Within r²SCAN+D3(BJ), a sheet of NpO2F2 [R-3m] (1 layer) is found to have a net spin moment of 0.20 μB/atom.

cubic Fe5Ge3 (iron germanide) [Im-3m, no. 229] was studied in HSE06, where its net spin moment equals 1.48 μB/atom. In experiments on Fe5Ge3 (B8_2, P63/mmc), the saturation moment per atom is 1 μB (0 K).

Within HSE06, the (11-20) surface of CoNi3 [R-3m] (4.9 Å film) is found to have a net spin moment of 1.15 μB/atom.

Within HSE06, a γ-manganese selenide(10-10) slab (3.6 Å thick) (remark: not the ground state) is found to have a net spin moment of 2.50 μB/atom.